Calculated properties

At the r²SCAN level, CaYC₄ (I4₁/amd, #141) shows a calculated band gap of 0.00 eV. According to HSE06, Cs4TlPb2BiO6 (P21) has a calculated band gap of 2.12 eV. At the HSE06 level, NaPrSnSe₃ (C2, #5) (remark: 4f levels left out) shows a calculated band gap of 2.11 eV. At the r²SCAN level, In₂BiTe (P4/mmm, #123) shows a calculated band gap of 0.00 eV. At the HSE06 level, Mg5Al6O14 (C2/m) shows a calculated band gap of 6.60 eV. According to G0W0 with spin-orbit coupling, LaSbS₄ (Pc, #7) has a calculated band gap of 0.48 eV. According to r²SCAN, Zr₃Nb₂MoC₆ (R3m, #160) has a calculated band gap of 0.00 eV. At the HSE06 level, Y3Si6N11 (P4bm) shows a calculated band gap of 4.31 eV.